Simulation summary

r2SCAN with HSE06 band edges predicts that a vanadium vacancy (Vac(V)) in scheelite lutetium orthovanadate (in the growth that favours it most) (remark: further charges may be stable) has a formation energy at the VBM for charge state -4 of 17.68 eV and a formation energy at the VBM for charge state -5 of 20.53 eV.
r2SCAN+rVV10 with HSE06 band edges predicts that an antimony dopant on a tellurium site (Sb(Te)) in monoclinic LaGaTe2 (P21/m) (site 2e at 0.72 0.25 0.93, in the growth that favours it most) (remark: further charges may be stable) has a formation energy at the VBM for charge state +1 of 1.04 eV, a formation energy at the VBM for charge state 0 of 1.25 eV and a formation energy at the VBM for charge state -1 of 1.30 eV.
r2SCAN with HSE06 band edges predicts that F on S's site in Dy2OS2 (P21/c) (site 4e at 0.18 0.63 0.58, in the growth that favours it most) has a formation energy at the VBM for charge state +1 of -1.55 eV and a formation energy at the VBM for charge state 0 of 1.90 eV.
r2SCAN with HSE06 band edges predicts that a lithium dopant on a strontium site (Li(Sr)) in tetragonal Ba4SrO5 (I4/m) (in the growth that favours it most) has a formation energy at the VBM for charge state +1 of 0.98 eV and a formation energy at the VBM for charge state -1 of 2.16 eV.
r2SCAN+rVV10 with HSE06 band edges predicts that hydrogen in an interstitial position (H(i)) in anorpiment (diarsenic trisulfide) (in the growth that favours it most) has a formation energy at the VBM for charge state +1 of 0.17 eV, a formation energy at the VBM for charge state 0 of 1.57 eV and a formation energy at the VBM for charge state -1 of 3.17 eV.
r2SCAN+rVV10 with HSE06 band edges gives a potassium dopant on a barium site (K(Ba)) in tetragonal Ba4TiSb4 (P42/nmc) (in the growth that favours it most) a formation energy at the VBM for charge state +1 of 1.10 eV, a formation energy at the VBM for charge state 0 of 0.78 eV and a formation energy at the VBM for charge state -1 of 0.90 eV.
r2SCAN+rVV10 with HSE06 band edges gives a nickel dopant on a magnesium site (Ni(Mg)) in monoclinic Mg2Cd2TeSe3 (C2) (in the growth that favours it most) a formation energy at the VBM for charge state +2 of 0.70 eV, a formation energy at the VBM for charge state +1 of 0.21 eV, a formation energy at the VBM for charge state 0 of 0.64 eV, a formation energy at the VBM for charge state -1 of 2.72 eV and a formation energy at the VBM for charge state -2 of 5.98 eV.
r2SCAN with HSE06 band edges gives hydrogen in an interstitial position (H(i)) in monoclinic CaMgGe2O6 (C2/c) (in the growth that favours it most) a formation energy at the VBM for charge state +1 of -2.13 eV and a formation energy at the VBM for charge state -1 of 6.18 eV.
r2SCAN with HSE06 band edges gives a calcium interstitial (Ca(i)) in orthorhombic Ca3SiO (Imma) (in the growth that favours it most) (remark: further charges may be stable) a formation energy at the VBM for charge state +2 of 3.79 eV, a formation energy at the VBM for charge state +1 of 4.37 eV and a formation energy at the VBM for charge state 0 of 4.96 eV.
r2SCAN with HSE06 band edges predicts that a chromium dopant on a zinc site (Cr(Zn)) in orthorhombic SrCaZnP2 (Cmc21) (in the growth that favours it most) has a formation energy at the VBM for charge state +3 of 0.91 eV, a formation energy at the VBM for charge state +2 of 0.33 eV, a formation energy at the VBM for charge state +1 of 0.27 eV, a formation energy at the VBM for charge state 0 of 0.47 eV and a formation energy at the VBM for charge state -1 of 1.16 eV.
r2SCAN with HSE06 band edges gives a tellurium vacancy (V(Te)) in monoclinic Sr2MgTeO6 (C2/m) (in the growth that favours it most) a formation energy at the VBM for charge state -3 of 15.66 eV, a formation energy at the VBM for charge state -4 of 18.67 eV, a formation energy at the VBM for charge state -5 of 21.59 eV and a formation energy at the VBM for charge state -6 of 25.28 eV.
r2SCAN with HSE06 band edges gives an aluminum dopant on a silicon site (Al(Si)) in monoclinic HfSnSi2O7 (C2) (in the growth that favours it most) a formation energy at the VBM for charge state +1 of -0.67 eV and a formation energy at the VBM for charge state -1 of 1.62 eV.